First-principles data

Q: What does r2SCAN+rVV10 give for the (110) surface of thallium tantalum selenide (Tl3TaSe4) (space group #217)?
A: The surface energy is 0.3 J/m2.

Q: What does r2SCAN+rVV10 give for the (10-10) surface of scandium silicide (Sc5Si3) (space group #193)?
A: The surface energy is 1.8 J/m2.

Q: What does DFT (r2SCAN) give for intermetallic VAl (100) (space group #65)?
A: The surface energy is 1.8 J/m2.

Task: estimate the DFT (PBEsol) result for higher manganese silicide Mn4Si7 (103) (no spin) (remark: may be polar).
Answer: surface energy 2.6 J/m2